Computed values

Formula	Space group	Functional	ε$_{∞}$	Wavenumber of the lowest optical phonon at the Γ point [cm-1]	Highest zone-centre phonon wavenumber with the longitudinal-optical (LO) correction [cm-1]
rhombohedral Mg1 O3 Pb1	R$\bar{3}$	DFT (r2SCAN)	4.79	106	600